First-principles data

formula  method  remark  shortest Bi–Se interatomic distance at charge -2 [Å]  Bader charge of Bi for the defect in charge state -2 [e]
Bi_W defect in a free-standing 2H-WSe2 monolayer  hybrid DFT (HSE06)  such sites, shapes and spins missed their lab check  2.74  1.15